1. La<sub>2</sub>S<sub>6</sub>O<sub>21</sub> [P-1, triclinic]: DFT-r2SCAN C<sub>11</sub> 72.7 GPa, C<sub>12</sub> 31.6 GPa, C<sub>13</sub> 22.2 GPa, C<sub>22</sub> 79.8 GPa, C<sub>23</sub> 29.2 GPa, C<sub>33</sub> 52.0 GPa
2. trisilver phosphate (Ag<sub>3</sub>PO<sub>4</sub>) [C2/c, monoclinic]: DFT-r2SCAN C<sub>46</sub> 6.6 GPa
3. MgSc2F8 [C2/m]: DFT-r2SCAN C<sub>46</sub> 13.1 GPa
4. Ga<sub>2</sub>AgSr [Cmcm, orthorhombic]: DFT-r2SCAN C<sub>44</sub> 26.1 GPa, C<sub>55</sub> 40.1 GPa, C<sub>66</sub> 27.1 GPa
5. BeCN<sub>2</sub> [I-42d, tetragonal]: DFT-r2SCAN C<sub>11</sub> 136 GPa, C<sub>12</sub> 43.8 GPa, C<sub>13</sub> 108 GPa, C<sub>33</sub> 434 GPa, C<sub>44</sub> 47.4 GPa, C<sub>66</sub> 53.0 GPa
6. LaAl12 [I4/mmm]: DFT-r2SCAN C<sub>11</sub> 150 GPa, C<sub>12</sub> 51.7 GPa, C<sub>13</sub> 55.6 GPa, C<sub>33</sub> 125 GPa, C<sub>44</sub> 37.2 GPa, C<sub>66</sub> 21.6 GPa
7. SnPd<sub>4</sub>Ti [C2/m, monoclinic]: DFT-r2SCAN C<sub>46</sub> -8.1 GPa
8. Li6Sr3Ta2O11 [Pmma]: DFT-r2SCAN C<sub>44</sub> 45.7 GPa, C<sub>55</sub> 61.6 GPa, C<sub>66</sub> 55.2 GPa
9. C<sub>7</sub>H<sub>14</sub>Ag<sub>2</sub>N<sub>4</sub>S<sub>2</sub> [P-1, triclinic]: r2SCAN+rVV10 C<sub>44</sub> 8.2 GPa, C<sub>55</sub> 11.7 GPa, C<sub>66</sub> 7.4 GPa, C<sub>14</sub> -4.4 GPa, C<sub>15</sub> -10.2 GPa, C<sub>16</sub> 3.3 GPa
10. MnSb<sub>3</sub>P<sub>6</sub>O<sub>24</sub> [P1, triclinic]: r2SCAN+U C<sub>44</sub> 55.5 GPa, C<sub>55</sub> 34.9 GPa, C<sub>66</sub> 42.9 GPa, C<sub>14</sub> 13.4 GPa, C<sub>15</sub> 3.7 GPa, C<sub>16</sub> 9.6 GPa
11. PdRhV [I4mm, tetragonal]: DFT-r2SCAN C<sub>11</sub> 350 GPa, C<sub>12</sub> 85.7 GPa, C<sub>13</sub> 155 GPa, C<sub>33</sub> 309 GPa, C<sub>44</sub> 102 GPa, C<sub>66</sub> 40.7 GPa
12. CuLaSrSe<sub>2</sub>S [Cmcm, orthorhombic]: r2SCAN+rVV10 C<sub>11</sub> 111 GPa, C<sub>12</sub> 36.7 GPa, C<sub>13</sub> 27.2 GPa, C<sub>22</sub> 74.9 GPa, C<sub>23</sub> 38.4 GPa, C<sub>33</sub> 100 GPa
13. Ba<sub>3</sub>Te<sub>4</sub>O<sub>11</sub> [P-1, triclinic]: DFT-r2SCAN C<sub>44</sub> 19.5 GPa, C<sub>55</sub> 13.5 GPa, C<sub>66</sub> 20.0 GPa, C<sub>14</sub> 3.0 GPa, C<sub>15</sub> 1.0 GPa, C<sub>16</sub> -8.3 GPa
14. TiZr<sub>2</sub>C<sub>2</sub> [C2/m, monoclinic]: DFT-r2SCAN C<sub>46</sub> 4.5 GPa
15. SrNaP [P-62m, hexagonal]: r2SCAN+rVV10 C<sub>11</sub> 79.4 GPa, C<sub>12</sub> 20.5 GPa, C<sub>13</sub> 21.8 GPa, C<sub>33</sub> 95.2 GPa, C<sub>44</sub> 35.2 GPa
16. ZrAuF<sub>6</sub> [P-1, triclinic]: r2SCAN+rVV10 C<sub>24</sub> -3.5 GPa, C<sub>25</sub> 1.0 GPa, C<sub>26</sub> 7.9 GPa, C<sub>34</sub> -3.9 GPa, C<sub>35</sub> 8.0 GPa, C<sub>36</sub> 9.0 GPa